Computed values

La2CeNiPt2Sn3 (Amm2, No. 38) by r²SCAN => N_5d(E_F) of La in states/(eV·La atom) 0.35, N_4f(E_F) of La in states/(eV·La atom) 0.052, N_5d(E_F) of Ce in states/(eV·Ce atom) 0.35, N_4f(E_F) of Ce in states/(eV·Ce atom) 0.70, N_3d(E_F) of Ni in states/(eV·Ni atom) 0.45, N_5d(E_F) of Pt in states/(eV·Pt atom) 0.11
strontium rhodium antimonide Sr2Rh4Sb3 (Cmce, No. 64) by r²SCAN => N(E_F) with SOC 0.62 per eV per atom
Pd6GaBi intermetallic (P4/mmm, No. 123) by r²SCAN => ħω_p 2.09 eV, root-mean-square Fermi velocity 3.10 ×10⁵ m/s, product of resistivity and mean free path 41.3 ×10⁻¹⁶ Ω m², ħω_p,min 2.02 eV, largest principal value of ω_p 2.13 eV, resistivity–mean free path product along the best axis 39.8 ×10⁻¹⁶ Ω m²
WMnAl intermetallic (I4mm, No. 107) by r²SCAN => average Bader volume per W atom 19.8 Å^3, average Bader volume per Mn atom 13.4 Å^3, average Bader volume per Al atom 7.1 Å^3
scandium copper silicide ScCuSi2 (Cmcm, No. 63) by r²SCAN => EFG V_zz (Sc) -0.50 ×10²¹ V/m², Sc-site field-gradient asymmetry parameter 0.56, Sc NQCC (absolute value) 2.65 MHz, frequency of the uppermost Sc NQR line 0.550 MHz, EFG V_zz (Cu) -0.59 ×10²¹ V/m², Cu-site field-gradient asymmetry parameter 0.70
manganese palladium chloride Mn2PdCl8 (C2/m, No. 12) by r2SCAN+U+rVV10 => average Bader volume per Mn atom 10.8 Å^3, average Bader volume per Pd atom 18.7 Å^3, average Bader volume per Cl atom 29.1 Å^3
HgTeF6 (P-31c) by HSE => theoretical electronic band gap 2.89 eV
lanthanum ruthenium rhodium germanide La2RuRh3Ge4 (P-4m2, No. 115) by r²SCAN => unscreened Drude plasma energy 3.33 eV, lowest bare plasma energy over all polarisations 2.89 eV, lowest plasmon energy 14.15 eV, solar energy absorption of an opaque layer 48 %, daylight transmittance of a 10 nm film 29 %, hyperbolic window width 0.00 eV